Computed values

When MgGa2HfO6 (space group #146) is calculated with SevenNet-0 (machine-learned potential), the lowest optical phonon at the zone centre (negative if imaginary) is 120.1 cm⁻¹.
When HfNi4Zn2Ge (space group #123) is calculated with PBEsol+SOC, the density of states within about 0.2 eV of the Fermi level is 0.598 states/eV per atom.